DFT results

CaTe (P6$_3$/mmc, No. 194), under uniaxial strain of +1.5% in the [1$\bar{1}$00] direction, other dimensions fixed | PET-OMat-S+D3(BJ) (machine-learned potential) | E$_{strain}$: 1.428 meV per atom | stress along the uniaxial loading direction (positive for tension): 0.948 GPa
InP, +1.8% shear deformation between [001] and [110] | vdW-DF-cx | E$_{strain}$: 1.056 meV per atom | tangential stress: 0.724 GPa